{"formula": "SrAg2AlSb", "sg": "I4mm", "case": "(100) surface, 6.7 Å film", "xc": "DFT (PBE)", "remark": "doubtful: it includes the strain energy of another functional's geometry", "E_surf [J/m2]": 0.84}
{"formula": "Al₂NbRu₄Ti(101̄0) surface", "sg": "R3̄m, #166", "case": "3.8 Å thin film", "xc": "PET-OMat-S (machine-learned potential)", "E_surf [J/m2]": 2.64}
{"formula": "hexagonal rhenium diboride(101̄0) surface", "case": "7.6 Å thin film", "xc": "PET-OMat-S (machine-learned potential)", "E_surf [J/m2]": 3.10}
{"formula": "GaInN₃Sc(100) surface", "sg": "P2₁/m, #11", "case": "5.6 Å thin film", "xc": "DFT (PBE)", "E_surf [J/m2]": 2.13}
{"formula": "BaSn3", "sg": "P63/mmc", "case": "(0001) surface, 8.1 Å film", "xc": "MACE-MPA-0 (machine-learned potential)", "E_surf [J/m2]": 0.37}
{"formula": "Al₂BP₃(100) surface", "sg": "I4̄m2, #119", "case": "5.4 Å thin film", "xc": "PBE+D3", "remark": "doubtful: it includes the strain energy of another functional's geometry", "E_surf [J/m2]": 1.20}
{"formula": "GePtSiTi(100) surface", "sg": "Pmn2₁, #31", "case": "7.3 Å thin film", "xc": "DFT (PBE)", "E_surf [J/m2]": 1.48}
{"formula": "Zr₂Si (dizirconium silicide)", "sg": "I4/mcm, #140", "case": "(100) slab, 13.1 Å thin film", "xc": "DFT (PBE)", "remark": "doubtful: it includes the strain energy of another functional's geometry", "E_surf [J/m2]": 2.43}
{"formula": "Cu₂Sb₂Sr(100) surface", "sg": "P4/nmm, #129", "case": "9.1 Å thin film", "xc": "DFT (r2SCAN)", "E_surf [J/m2]": 0.65}
{"formula": "NbGe₂ (niobium digermanide)", "sg": "I4/mmm, #139", "case": "(001) slab, 4.2 Å thin film", "xc": "SevenNet-0 (machine-learned potential)", "E_surf [J/m2]": 0.84}
{"formula": "fluorite-type Al₂Cu(110) surface", "sg": "Fm3̄m, #225", "case": "6.1 Å thin film", "xc": "PBEsol+D3", "remark": "doubtful: it includes the strain energy of another functional's geometry", "E_surf [J/m2]": 1.73}
{"formula": "ZnSiN2", "sg": "R3m", "case": "(11-20) surface, 4.6 Å film", "xc": "DFT (PBE)", "remark": "doubtful: it includes the strain energy of another functional's geometry", "E_surf [J/m2]": 1.27}
{"formula": "LaB6", "sg": "Pm-3m", "case": "(110) surface, 8.8 Å film", "xc": "DFT (LDA)", "remark": "doubtful: it includes the strain energy of another functional's geometry", "E_surf [J/m2]": 3.19}
{"formula": "CoFe", "sg": "P-6m2", "case": "(11-20) surface, 6.1 Å film", "xc": "DFT (PBEsol)", "E_surf [J/m2]": 2.68}
{"formula": "La₂OS₂(010) surface", "sg": "Pnma, #62", "case": "6.1 Å thin film", "xc": "SevenNet-l3i5 (machine-learned potential)", "E_surf [J/m2]": 0.81}
{"formula": "As₂GaIn(100) surface", "sg": "Pmn2₁, #31", "case": "4.2 Å thin film", "xc": "DFT (PBE)", "remark": "doubtful: it includes the strain energy of another functional's geometry", "E_surf [J/m2]": 0.42}